First-principles data

compound & symmetry & system & theory & result \\
\hline
ZnInAlS4 & I-4 & - & r2SCAN, for one domain at 0 K & size of the longitudinal piezoelectric coefficient d along c 0.0 pC/N \\
monoclinic K$_4$RuO$_5$ & C2, No. 5 & - & r2SCAN & formation energy -1.48 eV per atom \\
monoclinic Sr$_2$P$_2$Se$_6$ & P2$_1$/c, No. 14 & - & Boltzmann equation in r2SCAN+rVV10 & share of the lattice thermal conductivity that is tunnelling between modes at 300 K by the Boltzmann equation in r2SCAN 10.90 %; ratio of the best direction's lattice thermal conductivity to the worst's at 300 K by the Boltzmann equation in r2SCAN 1.31; lattice thermal conductivity in its worst direction at 300 K by the Boltzmann equation in r2SCAN 1.20 W/(m K); mean width of the phonons, as a share of their frequency, at 300 K by the Boltzmann equation in r2SCAN 1.84 %; mean lattice thermal conductivity in r2SCAN with dispersion forces at 300 K 1.33 W/(m K) \\
rhombohedral LaThN$_2$ & R$\bar{3}$m, No. 166 & - & optB86b-vdW & volume 17.7 Å³ per atom \\
Ag2ZnSnS4 & I-42m & - & derived from AMSET without the carriers' screening of phonons (r2SCAN's bands fitted to HSE06's, with spin-orbit coupling), and from the phonons' Boltzmann equation (r2SCAN+rVV10) & peak figure of merit with electrons at 900 K for the lattice scaled from 300 K 0.892 \\
monoclinic SnS$_2$O$_6$F$_2$ & P2$_1$/c, No. 14 & - & BSE on r2SCAN & linear dichroism of the F K edge 7.83 Mb; depth of the F K edge's first peak under the conduction band by the Bethe-Salpeter equation 3.7 eV \\
orthorhombic CoPd & Cmcm, No. 63 & - & r2SCAN & density 10.46 g/cm³; energy above competing phases 50 meV/atom; cohesive energy 4.38 eV/atom; states at Fermi level 0.59 per eV per atom \\
tetragonal FeGa & P4/mmm, No. 123 & (110) surface plane & r2SCAN & surface energy 1.11 J/m² \\
cubic InNbO$_3$ & Fd$\bar{3}$m, No. 227 & - & HSE06 & volume 14.7 Å³ per atom \\
tetragonal CsNaS & P4/nmm, No. 129 & - & r2SCAN+rVV10 & shear modulus 12 GPa; Young's modulus 32 GPa \\
cubic Dy$_3$Cu$_3$Sb$_4$ & I$\bar{4}$3d, No. 220 & (110) surface plane & r2SCAN & surface energy 1.10 J/m² \\
orthorhombic NiBe$_2$ & Fddd, No. 70 & - & r2SCAN & volume 8.5 Å³ per atom \\